Compound & Symmetry & System & Theory & Result \\
\hline
triclinic Ge$_3$Si$_{12}$P & P1, No. 1 & far pair & PBEsol & calculated E$_{gap}$ (HOMO-LUMO) 0.000 eV \\
B2SbAs & P-4m2 & neutral As vacancy, 32-atom cell & HSE06 & calculated E$_{gap}$ (HOMO-LUMO) 0.000 eV; largest local spin magnetic moment μ$_{spin}$ 0.103 Bohr magnetons \\
monoclinic In$_7$N$_2$P$_5$ & Cm, No. 8 & - & r2SCAN & calculated E$_{gap}$ (HOMO-LUMO) 0.160 eV \\
γ-indium(II) selenide & - & Zn$_{\mathrm{In}}$ (site 1 of 2), 1 in 14 & PBE+D3(BJ) & calculated E$_{gap}$ (HOMO-LUMO) 0.000 eV \\